Computed values

crystal  system  theory  remark  result
α-cristobalite SiO2(101) with 4.9 single silanols per nm²  surface O atom (bonded to Si, and to Y of the adsorbate; 0.3 Å below the adsorbate-free surface's top heavy atom) beside the adsorbed product of the step O-Y(C5H5)2* + O3 → O-Y(C5H5)(C5H5O3)* (earlier: YCp3 binds at O-H and loses Cp as CpH), coverage 0.61 per nm²  r2SCAN on r2SCAN+rVV10 geometries  the product may have lower forms  atoms-in-molecules (AIM) charge on O in the ground state -1.55 e; atoms-in-molecules (AIM) charge on O with the core vacancy present and its charge counted -0.87 e
step Rh(acac)(CO)2* → Rh(CO)2* + acac* on an Rh(111) slab carrying 6.4 preadsorbed CH3 per nm²  1.57 nm² cell, acac: acetylacetonate  harmonic transition-state theory on optB88-vdW//rev-vdW-DF2  the same calculation in rev-vdW-DF2 missed its lab check on clean surfaces' barriers; any barrier to entering the layer is left out; DFT didn't follow the whole path; may be too fast, as any rise to the separated fragments isn't counted  log10 of the probability of reaction per impinging gas molecule at 300 °C, provided the layer does not block it -8.9